Computed values

PET-MAD (a learned potential) gives oxygen on a monolayer of Ni on Cu(111) at -4.9% strain an O chemisorption energy at 1/4 ML of -3.57 eV, a ΔE_ads(O, 1/4 → 1/2 ML) of -2.35 eV, an E_ads(O) from 1/2 to 1 ML of -0.509 eV and a vertical vibrational frequency of oxygen at a coverage of 1/4 monolayer of 568 cm-1.
PET-MAD (a learned potential) predicts that oxygen on a monolayer of W on Pt(111) at +2% strain has an O chemisorption energy at 1/4 ML of -5.46 eV, a ΔE_ads(O, 1/4 → 1/2 ML) of -5.62 eV, an E_ads(O) from 1/2 to 1 ML of -4.91 eV and a vertical vibrational frequency of oxygen at a coverage of 1/4 monolayer of 510 cm-1.
the mean of r²SCAN and BEEF-vdW predicts that oxygen on a monolayer of Co on Ni on Co(0001) at +1% strain has an O chemisorption energy at 1/4 ML of -2.77 eV, a ΔE_ads(O, 1/4 → 1/2 ML) of -1.75 eV, an E_ads(O) from 1/2 to 1 ML of -1.17 eV, a change in work function at a coverage of 1/4 monolayer of 0.49 eV, a vertical vibrational frequency of oxygen at a coverage of 1/4 monolayer of 477 cm-1 and an energy of interchanging the first and second layers of the O-covered surface of 0.11 eV/atom.
r²SCAN (VASP) gives adsorbed oxygen on a single-layer Re skin on W(110) (slab strained by +1%) an O chemisorption energy at 1/4 ML of -3.59 eV, a change in work function at a coverage of 1/4 monolayer of 0.29 eV and a vertical vibrational frequency of oxygen at a coverage of 1/4 monolayer of 505 cm-1.
the mean of r²SCAN and BEEF-vdW predicts that oxygen on a monolayer of Tc on Re on Pd(111) has an O chemisorption energy at 1/4 ML of -3.71 eV, a ΔE_ads(O, 1/4 → 1/2 ML) of -3.44 eV, an E_ads(O) from 1/2 to 1 ML of -2.78 eV, a change in work function at a coverage of 1/4 monolayer of 0.24 eV, a vertical vibrational frequency of oxygen at a coverage of 1/4 monolayer of 493 cm-1 and an energy of interchanging the first and second layers of the O-covered surface of 0.14 eV/atom.
BEEF-vdW (Quantum ESPRESSO) gives oxygen on a monolayer of Ir on Ag on Pd(111) an O chemisorption energy at 1/4 ML of -2.50 eV, a ΔE_ads(O, 1/4 → 1/2 ML) of -1.78 eV, an E_ads(O) from 1/2 to 1 ML of -0.727 eV and a change in work function at a coverage of 1/4 monolayer of 0.07 eV.
HSE06 (our DFT code) gives chemisorbed oxygen on Re(0001) with -3% lattice strain an O chemisorption energy at 1/4 ML of -3.51 eV, a ΔE_ads(O, 1/4 → 1/2 ML) of -3.48 eV, an E_ads(O) from 1/2 to 1 ML of -3.27 eV and a change in work function at a coverage of 1/4 monolayer of 0.15 eV.
HSE06 (our DFT code) predicts that oxygen on Au(111) at +2% strain has an O chemisorption energy at 1/4 ML of 0.272 eV and a change in work function at a coverage of 1/4 monolayer of 0.70 eV.
PET-MAD (a learned potential) gives oxygen on a monolayer of Pd on Ir on Nb(110) at +2% strain an O chemisorption energy at 1/4 ML of -2.37 eV, a ΔE_ads(O, 1/4 → 1/2 ML) of -1.81 eV, an E_ads(O) from 1/2 to 1 ML of -0.872 eV and a vertical vibrational frequency of oxygen at a coverage of 1/4 monolayer of 358 cm-1.
PET-MAD (a learned potential) predicts that oxygen on a monolayer of Al on Pt(111) has an O chemisorption energy at 1/4 ML of -5.45 eV, a ΔE_ads(O, 1/4 → 1/2 ML) of -6.09 eV, an E_ads(O) from 1/2 to 1 ML of -6.62 eV and a vertical vibrational frequency of oxygen at a coverage of 1/4 monolayer of 466 cm-1.
the mean of r²SCAN and BEEF-vdW predicts that the O/Sc(0001) adsorption system has an O chemisorption energy at 1/4 ML of -6.50 eV, a ΔE_ads(O, 1/4 → 1/2 ML) of -6.46 eV, an E_ads(O) from 1/2 to 1 ML of -6.43 eV, a change in work function at a coverage of 1/4 monolayer of 0.053 eV, a vertical vibrational frequency of oxygen at a coverage of 1/4 monolayer of 283 cm-1 and an energy of interchanging the first and second layers of the O-covered surface of 0.00 eV/atom.
the mean of r²SCAN and BEEF-vdW predicts that oxygen on Pd(111) at -4% strain has an O chemisorption energy at 1/4 ML of -1.09 eV, a change in work function at a coverage of 1/4 monolayer of 0.56 eV and an energy of interchanging the first and second layers of the O-covered surface of 0.00 eV/atom.